DFT results

Pb₃Bi₂Se₆ in R3̄m, rhombohedral / vdW-DF-cx / volume 28.5 Å³ per atom
cubic sodium tetraselenoantimonate in I4̄3m, cubic / hybrid DFT (HSE06) / calculated band gap 1.93 eV
Y15RuAu16 in Fm-3m / DFT (r2SCAN) / shear modulus 29 GPa / Young's modulus 77 GPa
Zr₈CO₃ in C2/m, monoclinic / DFT (r2SCAN) / net moment 0.00 μB per atom
BiNi₂BP₂O₁₀ in P2₁/m, monoclinic, neutral O-site vacancy (V(O)) / r2SCAN+U / change of the net moment by a vacancy 0.00 μB
TiTa₂B₄ in Immm, orthorhombic / DFT (r2SCAN) / shear modulus 238 GPa / Young's modulus 560 GPa
Li₅Hg₂Sn in I4/mmm, tetragonal / r2SCAN+rVV10 / density 6.56 g/cm³ / energy above competing phases 4 meV/atom / cohesive energy 2.03 eV/atom / states at Fermi level 0.22 per eV per atom
ScNb₂Al₄(001) slab in I4/mmm, tetragonal / DFT (PBEsol) / surface energy 2.05 J/m²
NdCrB4 in Pbam, no spin / r2SCAN+rVV10 / density 6.41 g/cm³
Ta2Ir in P42/mnm, (001) surface / the study of adsorption in HSE06+D4 (starting from r2SCAN's structures) / adsorption energy of O by HSE06+D4 -2.88 eV
ZnGaSnSb₃ in C222₁, orthorhombic / a learned potential, on slabs that it relaxed and DFT didn't / mean surface energy of the equilibrium shape, from slabs that a learned potential relaxed and DFT didn't 0.72 J/m² / share of the equilibrium shape on its main form of face, from slabs that a learned potential relaxed and DFT didn't 18 % / flatness of the equilibrium shape, from slabs that a learned potential relaxed and DFT didn't 1.003 / elongation of the equilibrium shape, from slabs that a learned potential relaxed and DFT didn't 1.01 / sphericity of the equilibrium shape, from slabs that a learned potential relaxed and DFT didn't 0.97
TiMoB₂(001) slab in Amm2, orthorhombic / RPBE / adsorption energy of O by RPBE -1.867 eV